Computed values

crystal; symmetry; case; method; remark; result
hexagonal LiMg4Os2H13; P6_3/mmc; Dy_Li defect, in equilibrium with the phases into which the crystal would decompose; r²SCAN with HSE06 band edges; further charges may be stable; "defect formation energy at the valence band maximum (q = +2) -5.09 eV; defect formation energy at the valence band maximum (q = +1) -1.43 eV; defect formation energy at the valence band maximum (q = 0) 2.47 eV; defect formation energy at the valence band maximum (q = -1) 6.31 eV"
orthorhombic CuInZrSe3; Cmcm; Sn_In defect, in the growth that favours it most; r²SCAN with HSE06 band edges; -; "defect formation energy at the valence band maximum (q = +1) -0.08 eV; defect formation energy at the valence band maximum (q = 0) 0.70 eV"
bixbyite In2O3; Ia-3; Ga on In's site next to Sn on In's site; HSE06; -; total magnetisation (charge state +1) 0 Bohr magnetons
cubic Rb2SnCl6(331); Fm-3m; terminated by 2 Cl (out of RbCl3) over RbCl (out of RbCl3) and Sn, from the bulk band edges; HSE06; -; electron affinity χ 4.39 eV